Calculated properties

gallium(II) sulfide, Fe substituting for Ga in a sheet, 1 in every 18 substituted
functional: DFT-PBE
remark: doubtful
EA: 5.5 eV

orthorhombic TiPtSi₂ (100) [Pmn2₁], 5.4 Å slab
functional: DFT-PBE
work function: 4.4 eV